DFT results

Crystal  Symmetry  Case  Theory  Remark  Result
the gas-phase dissociative ionization e⁻ + FeMe2 → FeMe + CH3⁺ + 2 e⁻  -  -  B2GP-PLYP-D3(BJ)//ωB97X-D3(BJ)  not checked against measurements; spin-contaminated  thermochemical onset at 0 K 12.56 eV
bulk Cu  Fm-3m  etch reaction Cu(s) + HCOOH(g) → Cu(HCOO)(g) + 0.5 H2(g)  r2SCAN+rVV10  -  total reaction energy per atom removed 3.16 eV
amorphous In-Ga oxide (In:Ga = 1:2)  -  In atom (bonded to 6 O; 2.52 Å from the defect) at an O vacancy (charge +2; the missing O was bonded to 4 In; nearest metals In at 2.0 Å, In at 2.2 Å, In at 2.5 Å, Ga at 3.2 Å and In at 3.5 Å)  r2SCAN  such values missed their lab check, which had only other elements; a learned potential made the glass; includes a lasting rearrangement of the glass; the sign means little, as η is near 1  C_Q(¹¹⁵In) -284 MHz; asymmetry parameter η of the electric field gradient tensor 0.93
the reaction Ru(s) + RuO4(g) → 2 RuO2(s)  -  -  RPBE//rev-vdW-DF2  this method missed its lab check, putting depositions too far uphill  electronic energy change of the reaction, ΔE -1.54 eV; ΔG$_{rxn}$ (200 °C, each gas at 1 bar) -0.41 eV; ΔG$_{rxn}$ (300 °C, each gas at 1 bar) -0.18 eV; ΔG$_{rxn}$ (400 °C, each gas at 1 bar) 0.04 eV
amorphous indium-zinc oxide (1:1 In:Zn)  -  O atom (bonded to 3 In and 1 Zn at 2.06 to 2.30 Å), non-defective cell, melt-quench realization 3  HSE06 on r2SCAN geometries  such values missed their lab check; a learned potential made the glass  ¹⁷O NMR quadrupolar coupling parameter C_Q -3.02 MHz
bare AlN(10-10)  -  Cl atom (bonded to Mo, and to Al of the surface) of intact adsorbed MoO2Cl2, coverage 1.08 per nm²  r2SCAN on r2SCAN+rVV10 geometries  partly dissociated, with a bond stretched by over 18%; at best metastable, as a reacted form is lower  Bader effective charge of chlorine in the ground state -0.77 e; net Bader charge of the core-ionized chlorine atom, core-hole charge included -0.02 e; gain in QTAIM electron population of the adsorbate due to the core hole (exaggerates the charge transfer) 0.17
monoclinic HfO2  P21/c  Hg on Hf's site, net spin 1 μB at charge -1 and 0 μB at charge -2  r2SCAN  such values missed their lab check  emission FWHM at 0 K for electron capture in charge state -1 0.47 eV
phosphosilicate glass (P/Si molar ratio 0.125, simulated as Si$_{32}$P$_4$O$_{74}$)  -  reaction P-O + H2 → P-H + H-O of one molecule with one P-O bond, breaking one 1.58 Å bond picked to give a low-energy product, where the target P has 4 bonds to O and the outgoing O has 1 to P and 1 to Si, meeting at 147°  r2SCAN+rVV10  the glass is a bond-switching model; the highest of 2 saddles; the H passes by way of another atom; a higher saddle may lie on the way  calculated transition-state band gap at Γ 4.72 eV
gas-phase dissociative ionization e⁻ + GeH(OMe)3 → GeH(OMe)2⁺ + OCH3 + 2 e⁻  -  -  r2SCAN-D4//ωB97X-D3(BJ)  not checked against measurements  thermochemical onset at 0 K 10.71 eV
scission of SiF$_3$* into SiF$_2$* and F* on Si-terminated MnP-type RhSi(011) (cell axes ordered b < a < c)  -  -  RPBE//rev-vdW-DF2  not checked against measurements  reaction energy relative to isolated adsorbed species, without coadsorbate interactions -0.42 eV
AlRu  #221  chemical (antisite) disorder, LRO parameter 0.00, ordered = 1, random = 0  r2SCAN on PBEsol geometries  run without spin, though such a defect may be magnetic; a cell changed shape, which a film might not allow  density of states at the Fermi level 0.62 states/(eV atom); energy per atom relative to the perfect crystal 0.360 eV per atom
reaction acac* → CH3CCHC(CH3)O* + O* on Si-terminated CoSi2(111)  -  acac: acetylacetonate  rev-vdW-DF2  this method missed its lab check  activation energy from the adsorbed reactant 0.41 eV
near-interfacial V_O in an amorphous Al$_2$O$_3$/InGaZnO$_4$ bilayer, both layers amorphous  -  2.0 Å into the amorphous Al2O3 from interface 2, total charge +2, reaction: H in the O vacancy + H on a nearby anion → the vacancy + H2  HISS + transition-state theory with a kT/h prefactor  one path at one site in one model; may include a change elsewhere in the stack; not checked against measurements  log10 of the ZPE-corrected reverse rate constant in s⁻¹ at 125 °C 1.7; log10 of the ZPE-corrected reverse rate constant in s⁻¹ at 400 °C 6.5
an O vacancy near the interface of amorphous Al2O3 on amorphous In3GaZn2O8  -  0.4 Å into the amorphous Al2O3 from interface 1, at a site bonded to 3 Al  TASK  one site in one model; shallow levels aren't counted; a lower structure may be missing  charge state stable throughout the band gap of amorphous In$_3$GaZn$_2$O$_8$ 2 e
hydrolysis of the Si–N bond in the silicon nitride cluster model Si(NH$_2$)$_2$F-N(SiH$_3$)$_2$ by water in aqueous solution  -  +3 explicit H2O, pure H2O, associative  PBE0-D3(BJ)/SMD//B3LYP-D4  this method missed its lab check  reactant-complex free energy at 25 °C, referenced to the free reactants 15.4 kJ mol⁻¹; relative Gibbs energy of intermediate 1 (adduct, 25 °C, separated reactants = 0) 44.3 kJ mol⁻¹; relative Gibbs energy of TS2 (3 H transfers, 25 °C, separated reactants = 0) 55.6 kJ mol⁻¹; relative Gibbs energy of the adduct INT2 (25 °C, separated reactants as zero) -12.4 kJ mol⁻¹; ΔG‡ for H transfer via TS3 measured from the separated reactants at 25 °C 18.5 kJ mol⁻¹; Gibbs energy ΔG at 25 °C of the third intermediate (an adduct) referenced to infinitely separated reactants 17.9 kJ mol⁻¹
gaseous MoO2(NH2)2  -  name: diamidodioxomolybdenum  binary-encounter-Bethe (BEB) theory on Hartree-Fock orbitals with an ωB97M-V threshold  not checked against measurements; Hartree-Fock's electronic state may differ from DFT's  total ionisation cross section σ$_{ion}$ for 70 eV electrons 11.0 Å²; total ionisation cross section σ$_{ion}$ for 100 eV electrons 11.1 Å²; total ionisation cross section σ$_{ion}$ for 200 eV electrons 9.46 Å²; total ionisation cross section σ$_{ion}$ for 500 eV electrons 5.86 Å²; total ionisation cross section σ$_{ion}$ for 1000 eV electrons 3.63 Å²
amorphous InGaZnO4 (cooled at 270 K/ps)  -  O atom (bonded to 3 In and 1 Zn; 3.61 Å from the defect) at interstitial H (charge +1; as a hydroxyl; nearest metals Zn at 2.5 Å, Ga at 2.6 Å, In at 2.6 Å, Zn at 2.9 Å and In at 3.1 Å)  HSE06 on r2SCAN geometries  such values missed their lab check; a learned potential made the glass  ¹⁷O NMR quadrupolar coupling parameter C_Q 1.43 MHz
gas-phase dissociative electron attachment e⁻ + 1,2,4,5-C6H2F4 → C6HF4 (SMILES Fc1[c]c(F)c(F)cc1F) + H⁻  -  parent molecule: 1,2,4,5-tetrafluorobenzene  r2SCAN-D4//ωB97X-D3(BJ)  not checked against measurements  thermochemical onset at 0 K 4.13 eV
reaction SeO$_2$Cl⁺(g, rearranged) → SeOCl⁺(g) + O(g)  -  -  ωB97M-V//ωB97X-D3(BJ)  not checked against measurements  energy of dissociation at 0 K 2.28 eV
CH$_2$NH$_2$* dissociation to CHNH$_2$* + H* at the (110) surface of molybdenum  -  -  harmonic transition-state theory on rev-vdW-DF2  this method missed its lab check on barriers  log10 of the forward rate constant in s⁻¹ at 200 °C 8.3; log10 of the forward rate constant in s⁻¹ at 300 °C 9.1; log10 of the forward rate constant in s⁻¹ at 400 °C 9.7; log10 k$_b$ (s⁻¹ per site, unit coverages) at 300 °C 5.2
surface step NbI$_2$* + H* ⟶ NbI* + HI* on NbSi$_2$(10$\bar{1}$2) terminated by Si  -  -  harmonic transition-state theory on optB88-vdW//rev-vdW-DF2  the same calculation in rev-vdW-DF2 missed its lab check on barriers; the surface itself rearranges; a lower path, on which other bonds change too, may exist  200 °C forward rate constant per site at unit coverages, log10(k/s⁻¹) -11.1; 300 °C forward rate constant per site at unit coverages, log10(k/s⁻¹) -6.7; 400 °C forward rate constant per site at unit coverages, log10(k/s⁻¹) -3.6; log10 k$_b$ (s⁻¹ per site, unit coverages) at 300 °C 8.5
gaseous CoCl2  -  10 Pa in 100 Pa of N2  ωB97M(2)//PBE0-D3(BJ)  not checked against measurements; a ground state's spin is unsure  log10 of the thermodynamic equilibrium fraction of formula units found as monomers at T = 100 °C -3.3; log10 of the thermodynamic equilibrium fraction of formula units found as monomers at T = 200 °C -1.4; log10 of the thermodynamic equilibrium fraction of formula units found as monomers at T = 300 °C -0.2; log10 of the thermodynamic equilibrium fraction of formula units found as monomers at T = 400 °C 0.0
gas-phase DEA channel HNiPr$_2$ + e⁻ → CH$_3$CHNHCH(CH$_3$)$_2$ + CH$_3$⁻  -  parent molecule: diisopropylamine  PBE0-D3(BJ)//ωB97X-D3(BJ)  not checked against measurements  thermochemical onset at 0 K 3.32 eV
a-SiO$_2$ after densification  -  reaction Si-O + HF → Si-F + H-O of one molecule with one Si-O bond, for one 1.64 Å Si–O bond selected for low product energy, attacked Si coordinated by 4 O, leaving O by 2 Si, Si–O–Si angle 123°  r2SCAN+rVV10  the glass is a bond-switching model; a higher saddle may lie on the way  zero-point energy (ZPE) contribution to the transition state energy, referenced to the isolated molecule and the empty glass -0.01 eV